Simulation summary

HSE06 run on monoclinic zirconia (P2₁/c, no. 14), La_{Zr}-Ti_{Zr} associate, charge 0, spin 1/2, about C1 symmetry, nucleus: Zr with 7 O at 2.01 to 2.35 Å, 2.16 Å from the atom with the most spin (remark: a lower, rearranged state exists; the isotropic part is numerically unsure by about 3 MHz; the isotropic part lacks core polarization) finished: A(⁹¹Zr) principal value (smallest in magnitude) = 5.44 MHz, zirconium-91 principal hyperfine coupling (intermediate in magnitude) = 7.69 MHz, ⁹¹Zr principal hyperfine coupling constant of largest magnitude = 8.29 MHz
HSE06 run on HZO (HfZrO₄) (Pc, no. 7), N_{O}-Ta_{Hf} associate, polar orthorhombic phase, Hf and Zr in alternate (001) planes, charge -1, spin 1/2, on the O site with 2 Hf and 2 Zr at a mean 2.19 Å, about C1 symmetry, nucleus: Zr with 6 O at 2.07 to 2.28 Å and 1 N at 2.09 Å, 3.42 Å from the atom with the most spin (remark: hardly checked against measurements for such a metal; the isotropic part is numerically unsure by about 3 MHz; the isotropic part lacks core polarization) finished: A(⁹¹Zr) principal value (smallest in magnitude) = -6.67 MHz, zirconium-91 principal hyperfine coupling (intermediate in magnitude) = -8.16 MHz, ⁹¹Zr principal hyperfine coupling constant of largest magnitude = -8.81 MHz
HSE06 run on o-hafnium oxide (Pca2₁, no. 29), Zr_{Hf}-Oᵢ associate, charge -1, spin 1/2, about C1 symmetry, nucleus: Zr with 8 O at 2.05 to 2.32 Å, part of the defect, 4.3 Å from the atom with the most spin (remark: this charge is never the stable one; the isotropic part is numerically unsure by about 3 MHz; the electron may be partly the host's own; the isotropic part lacks core polarization) finished: A(⁹¹Zr) principal value (smallest in magnitude) = -4.39 MHz, zirconium-91 principal hyperfine coupling (intermediate in magnitude) = -4.56 MHz, ⁹¹Zr principal hyperfine coupling constant of largest magnitude = -18.7 MHz